Relaxed structures from a DFT study of Fe on Ga's site next to Li on Ga's site in Ga2O3 (C2/m); on the Ga site with 6 O at a mean 2.00 Å and the Ga site with 6 O at a mean 2.00 Å

They can include metastable forms, forms that only their symmetry keeps from distorting, and reference structures, such as a clean host or a free molecule. Many lattices were held, and may come from another functional. Learned potentials proposed many of the starting structures, and made any amorphous part.

A supercell with the defect (1 Fe, 66 Ga, 1 Li and 102 O atoms, charge -2, net moment 5 μB), relaxed in HSE06:
170
Lattice="-3.3507 -4.5598 -11.2842 -1.3888 -12.1593 5.641 -10.8679 6.0797 -5.6454" pbc="T T T"
Ga -13.499 1.519 -15.265
O -13.065 -4.566 -13.497
O -13.068 -1.528 -13.492
O -13.05 1.519 -13.488
Ga -10.157 0.027 -12.951
Ga -10.182 -3.031 -12.947
O -9.204 -4.559 -12.656
O -9.2 -1.519 -12.665
Ga -13.434 -6.081 -12.34
Ga -13.43 -3.048 -12.336
Ga -13.398 -0.004 -12.332
O -11.533 -6.08 -11.661
O -11.533 -3.048 -11.655
O -5.378 -4.574 -11.645
O -11.525 -0.015 -11.647
O -13.581 -7.598 -10.934
O -7.442 -6.086 -10.916
O -13.588 -4.562 -10.928
O -7.441 -3.085 -10.906
O -13.582 -1.524 -10.925
Ga -11.695 -4.56 -10.25
Ga -11.67 -10.645 -10.233
Ga -11.689 -7.601 -10.248
Ga -5.538 -6.068 -10.243
Ga -5.549 -3.024 -10.239
Ga -11.689 -1.521 -10.247
Ga -11.663 1.517 -10.249
O -9.783 -7.599 -9.944
O -3.619 -6.076 -9.917
O -9.786 -4.564 -9.92
O -9.794 -1.534 -9.9
O -9.765 1.512 -9.898
Ga -8.778 -9.121 -9.62
Ga -8.79 -6.085 -9.619
Ga -8.786 -3.046 -9.628
Ga -8.766 -0.018 -9.646
O -12.045 -12.17 -9.092
O -12.05 -9.114 -9.105
O -5.846 -7.581 -9.091
O -12.042 -6.076 -9.094
O -5.867 -4.556 -9.078
O -12.043 -3.043 -9.087
O -5.855 -1.529 -9.063
O -12.034 0.001 -9.083
O -12.026 3.035 -9.08
O -8.189 -12.26 -7.896
O -8.193 -9.031 -7.931
O -8.321 -6.049 -7.86
O -8.339 -3.042 -7.848
O -8.349 -0.008 -7.846
Ga -5.454 -13.678 -7.308
Ga -5.513 -10.641 -7.277
Ga -11.565 -9.151 -7.32
Ga -5.433 -7.599 -7.304
Ga -11.577 -6.087 -7.319
Ga -5.425 -4.557 -7.304
Ga -11.574 -3.044 -7.317
Ga -5.422 -1.519 -7.3
Ga -11.568 -0.003 -7.313
Ga -11.561 3.039 -7.311
O -10.607 -10.635 -7.052
O -4.465 -12.157 -7.035
O -4.458 -9.13 -7.035
O -10.613 -7.606 -7.045
O -4.432 -6.075 -7.022
O -10.591 -4.563 -7.027
O -4.434 -3.04 -6.998
O -10.588 -1.525 -7.019
O -10.584 1.516 -7.014
O -10.576 4.56 -7.018
Li -8.645 -10.657 -6.756
Ga -8.657 -13.61 -6.699
Fe -8.653 -7.695 -6.726
Ga -8.669 -4.574 -6.685
Ga -2.527 -3.039 -6.682
Ga -8.671 -1.524 -6.695
Ga -8.669 1.515 -6.701
O -6.749 -13.726 -5.99
O -12.915 -9.11 -6.001
O -6.721 -7.56 -5.982
O -12.911 -6.072 -6.009
O -6.761 -4.535 -6.01
O -6.771 -1.516 -6.007
O -6.783 1.514 -6.003
O -6.702 -10.638 -5.902
O -8.815 -6.01 -5.265
O -2.695 -4.556 -5.277
O -8.831 -3.027 -5.283
O -2.703 -1.51 -5.268
O -8.834 -0.005 -5.279
O -8.83 3.034 -5.284
O -8.812 -12.309 -5.221
O -8.805 -8.996 -5.208
Ga -6.977 -12.13 -4.624
Ga -6.971 -9.147 -4.619
Ga -13.066 -7.604 -4.599
Ga -6.94 -6.091 -4.603
Ga -6.934 -3.041 -4.606
Ga -6.944 0.002 -4.598
Ga -6.943 3.04 -4.596
O -5.011 -15.21 -4.265
O -11.169 -7.598 -4.265
O -5.016 -6.059 -4.266
O -11.157 -4.568 -4.281
O -5.02 -3.026 -4.265
O -11.157 -1.525 -4.287
O -5.033 0.012 -4.26
O -11.149 1.521 -4.285
O -5.034 -12.168 -4.241
O -5.033 -9.109 -4.238
Ga -4.046 -13.679 -3.975
Ga -4.067 -10.638 -3.981
Ga -10.151 -9.122 -4.002
Ga -4.054 -7.592 -3.976
Ga -10.157 -6.088 -3.999
Ga -4.03 -4.546 -3.977
Ga -10.176 -3.047 -3.991
Ga -4.04 -1.503 -3.969
Ga -10.179 -0.004 -3.983
Ga -10.164 3.038 -3.983
O -7.313 -10.643 -3.4
O -7.246 -7.586 -3.423
O -7.263 -4.549 -3.44
O -7.281 -1.521 -3.442
O -7.294 1.516 -3.437
O -3.584 -13.677 -2.198
O -3.59 -10.635 -2.202
O -9.735 -9.123 -2.204
O -3.581 -7.589 -2.203
O -9.716 -6.082 -2.216
O -3.577 -4.549 -2.204
O -9.719 -3.04 -2.217
O -3.589 -1.511 -2.195
O -3.595 1.51 -2.188
Ga -6.824 -10.637 -1.654
Ga -6.811 -7.595 -1.659
Ga -6.819 -4.555 -1.667
Ga -6.836 -1.517 -1.665
O -5.833 -9.119 -1.357
O -5.828 -6.069 -1.37
O -11.964 -4.561 -1.386
O -5.837 -3.031 -1.38
O -5.835 -12.155 -1.344
Ga -10.049 -7.602 -1.058
Ga -10.056 -4.564 -1.058
Ga -3.928 -12.152 -1.041
Ga -3.926 -9.11 -1.041
Ga -3.921 -6.073 -1.038
Ga -3.924 -3.033 -1.038
Ga -3.935 0.015 -1.027
O -2.04 -9.121 -0.371
O -8.165 -7.6 -0.375
O -2.033 -6.076 -0.365
O -8.169 -4.558 -0.382
O -2.03 -3.033 -0.367
O -10.212 -6.083 0.349
O -4.084 -4.553 0.348
O -4.093 -10.634 0.376
O -4.088 -7.594 0.358
Ga -2.198 -10.646 1.042
Ga -2.21 -7.598 1.056
Ga -2.202 -4.555 1.056
O -6.43 -9.117 1.353
O -6.412 -6.086 1.351
Ga -5.433 -10.621 1.683
Ga -5.415 -7.603 1.706
O -2.547 -12.163 2.206
O -2.507 -9.135 2.191
O -2.515 -6.075 2.2
Ga -2.085 -12.159 3.979
